Calculated properties

InAlO<sub>3</sub> [I4/mcm, tetragonal]; PBE; ΔE<sub>f</sub>: -2.06 eV per atom
h-magnesium oxide [P6<sub>3</sub>/mmc, hexagonal], initial structure: wurtzite; PBEsol; ΔE<sub>f</sub>: -2.70 eV per atom; vs expt.: MgO (fcc, Fm-3m): formation enthalpy = -143.84 kcal/mol (298 K)
Re<sub>2</sub>S<sub>2</sub>SeTe [P3m1, trigonal]; PBE+D3(BJ); ΔE<sub>f</sub>: -0.19 eV per atom
Cs<sub>4</sub>V<sub>2</sub>S<sub>5</sub> [Cm, monoclinic]; optB88-vdW (remark: doubtful: it includes the strain energy of another functional's geometry); ΔE<sub>f</sub>: -1.08 eV per atom